First-principles data

r2SCAN+U+rVV10 gives CsCr(NH3)6(ClO4)2Cl2 [R-3, #148] a C15 of 0.0 GPa.
r²SCAN predicts that apatite-type NaSr3Gd(PO4)3F has a C15 of 6.3 GPa.
r²SCAN gives ScZr2PdCu2Al3 [Amm2] a C11 of 175 GPa, a C12 of 107 GPa, a C13 of 98.9 GPa, a C22 of 192 GPa, a C23 of 81.3 GPa and a C33 of 200 GPa.
r²SCAN predicts that Ti4CuGa5 [P4/m] has a C11 of 209 GPa, a C12 of 80.6 GPa, a C13 of 93.9 GPa, a C33 of 189 GPa, a C44 of 95.0 GPa and a C66 of 64.9 GPa.
r²SCAN predicts that TiRhZn [Cmcm] has a C11 of 286 GPa, a C12 of 129 GPa, a C13 of 132 GPa, a C22 of 206 GPa, a C23 of 127 GPa and a C33 of 260 GPa.
r2SCAN+rVV10 predicts that C5H6N10O [P-1, #2] has a C24 of -8.2 GPa, a C25 of -6.1 GPa, a C26 of 2.0 GPa, a C34 of -11.4 GPa, a C35 of 1.3 GPa and a C36 of 2.6 GPa.
r²SCAN predicts that ZrSnO4 [I4_1/a, #88] (remark: elastically unstable) has a C11 of 392 GPa, a C12 of 148 GPa, a C13 of 98.9 GPa, a C33 of 288 GPa, a C44 of 24.8 GPa and a C66 of -89.8 GPa.
r²SCAN predicts that SrCaCoN2 [C2/m, #12] has a C11 of 76.5 GPa, a C12 of 56.4 GPa, a C13 of 10.4 GPa, a C22 of 162 GPa, a C23 of 44.4 GPa and a C33 of 153 GPa.
r²SCAN gives La2Zn2Al [C2/m, #12] a C11 of 85.2 GPa, a C12 of 40.0 GPa, a C13 of 26.9 GPa, a C22 of 93.1 GPa, a C23 of 25.2 GPa and a C33 of 90.4 GPa.
r²SCAN predicts that lanthanum orthoantimonate (LaSbO4) [P2_1/c, #14] has a C11 of 198 GPa, a C12 of 93.1 GPa, a C13 of 84.5 GPa, a C22 of 279 GPa, a C23 of 129 GPa and a C33 of 286 GPa.
r²SCAN predicts that CoTi2S4 [C2/m, #12] has a C11 of 170 GPa, a C12 of 55.5 GPa, a C13 of 30.7 GPa, a C22 of 180 GPa, a C23 of 32.4 GPa and a C33 of 163 GPa.
r2SCAN+U predicts that Na2Co5Mo4O16Cl4 [P-1, #2] has a C11 of 135 GPa, a C12 of 60.9 GPa, a C13 of 34.5 GPa, a C22 of 134 GPa, a C23 of 34.7 GPa and a C33 of 92.7 GPa.
r²SCAN gives Y3Si [Pnma, #62] a C11 of 111 GPa, a C12 of 44.2 GPa, a C13 of 40.9 GPa, a C22 of 97.0 GPa, a C23 of 28.7 GPa and a C33 of 90.8 GPa.
r2SCAN+U predicts that MgCrO3 [P-1, #2] has a C45 of -0.7 GPa, a C46 of -7.7 GPa and a C56 of -4.4 GPa.
r2SCAN+rVV10 gives Ca2LaSe3 [P-3m1, #164] a C11 of 106 GPa, a C12 of 30.5 GPa, a C13 of 43.1 GPa, a C33 of 96.4 GPa, a C44 of 50.5 GPa and a C14 of 17.4 GPa.
r²SCAN gives YPd5Ag2 [I4/mmm, #139] a C11 of 178 GPa, a C12 of 102 GPa, a C13 of 125 GPa, a C33 of 167 GPa, a C44 of 72.8 GPa and a C66 of 55.5 GPa.
r²SCAN predicts that CoNi [Pmmn, #59] has a C11 of 373 GPa, a C12 of 135 GPa, a C13 of 164 GPa, a C22 of 431 GPa, a C23 of 134 GPa and a C33 of 360 GPa.
r²SCAN gives Sc3NiIr2Sn3 [P-62m, #189] a C11 of 250 GPa, a C12 of 97.7 GPa, a C13 of 99.4 GPa, a C33 of 159 GPa and a C44 of 87.6 GPa.
r²SCAN predicts that MnPa4O10 [I4/m, #87] has a C16 of 40.4 GPa.
r²SCAN gives Ag3Al4 [R-3m, #166] a C11 of 138 GPa, a C12 of 75.1 GPa, a C13 of 74.6 GPa, a C33 of 188 GPa, a C44 of 48.0 GPa and a C14 of 8.2 GPa.
r²SCAN gives Rb2Na4P6O18·6H2O [P-1] a C24 of 2.4 GPa, a C25 of -3.1 GPa, a C26 of -0.1 GPa, a C34 of -1.8 GPa, a C35 of -2.8 GPa and a C36 of -4.7 GPa.
r2SCAN+rVV10 gives Ca2LaYTe4 [P2/m] a C44 of 44.5 GPa, a C55 of 44.2 GPa, a C66 of 31.3 GPa, a C15 of -19.0 GPa, a C25 of 19.3 GPa and a C35 of 0.1 GPa.
r2SCAN+U gives Zn2CoTa2O8 [C2/c] a C46 of -0.3 GPa.
r²SCAN gives ScIn(AsO4)2 [I-4m2, #119] a C11 of 254 GPa, a C12 of 59.0 GPa, a C13 of 119 GPa, a C33 of 368 GPa, a C44 of 75.8 GPa and a C66 of 31.1 GPa.
r²SCAN gives Fe2Al [Pnma] a C44 of 91.5 GPa, a C55 of 36.8 GPa and a C66 of 77.8 GPa.
r²SCAN gives La3IrC4 [C2/m, #12] a C44 of 57.9 GPa, a C55 of 39.8 GPa, a C66 of 10.1 GPa, a C15 of -38.7 GPa, a C25 of 2.1 GPa and a C35 of 13.1 GPa.
r2SCAN+rVV10 predicts that Pb2Bi2Te5 [P-3m1, #164] has a C11 of 60.5 GPa, a C12 of 22.0 GPa, a C13 of 20.9 GPa, a C33 of 30.8 GPa, a C44 of 19.5 GPa and a C14 of -11.5 GPa.
r²SCAN predicts that Ca4Au3In [Pmmm, #47] has a C11 of 80.2 GPa, a C12 of 34.7 GPa, a C13 of 38.5 GPa, a C22 of 87.4 GPa, a C23 of 25.7 GPa and a C33 of 90.9 GPa.
r²SCAN gives Y2Ni3Ir [R-3m, #166] a C11 of 220 GPa, a C12 of 121 GPa, a C13 of 107 GPa, a C33 of 233 GPa, a C44 of 54.1 GPa and a C14 of 11.3 GPa.
r²SCAN gives Mg5Pd10Si16 [F-43m, #216] a C11 of 205 GPa, a C12 of 84.4 GPa and a C44 of 69.7 GPa.
r²SCAN gives CuCdF4 [I4/mcm] a C11 of 144 GPa, a C12 of 76.9 GPa, a C13 of 78.2 GPa, a C33 of 192 GPa, a C44 of 31.3 GPa and a C66 of 42.0 GPa.
r2SCAN+rVV10 predicts that MgIn3Bi [P-1, #2] has a C44 of 10.1 GPa, a C55 of 15.6 GPa, a C66 of 10.7 GPa, a C14 of 2.4 GPa, a C15 of -0.8 GPa and a C16 of 1.2 GPa.